Crystal, Case, Functional, Remark, Result
(101)-oriented alpha-cristobalite SiO2 with 4.9 Q3 Si-OH surface sites per nm², "band of the O-H stretch of OH bonded to Hf (the 2nd highest in wavenumber of 3 such; one mode per cell) at the reacting site before the step Hf-O-H* + SiH3(NiPr2) → Hf-O-SiH3* + HNiPr2 (earlier: HfCl4 binds at O-H and loses Cl as HCl, then H2O replaces the grafted group's Cl with OH, releasing HCl (three times)), 1.6 nm² cell", PBEsol, such values missed their lab check in r2SCAN+rVV10, harmonic wavenumber 3752 cm-1
Si(100)-(2×1) with the dangling bond of each dimer atom saturated by H, "band of the bend of CH bonded to two C and Ru (mixed with the C-C stretch of CH bonded to two C and Ru; the 3rd highest in wavenumber of 6 such; 2 modes per cell) at the reacting site after the step Si-H* + RuCp2 → Si-Ru(C5H5)* + CpH, 1.2 nm² cell", PBEsol, the product may have lower forms, harmonic wavenumber (intensity-weighted mean) 1031 cm-1